{"compound": "second transition state in the aqueous oxidation of the Si-As bond of SiH2(OH)-AsH2 (a cluster model of arsenic-doped silicon) by H2O2 with HCl", "system": "3 further explicit waters, etchant at 1 mol/L, its parts already together, multistep oxidation; at this point: H transfer", "method": "ωB97M-V/SMD//B3LYP-D4", "Si-As Wiberg bond order (bond to the leaving group)": 0.95, "intrinsic atomic orbital partial charge on the central silicon atom [e]": 0.90, "IAO-derived partial atomic charge on the As being displaced [e]": -0.09}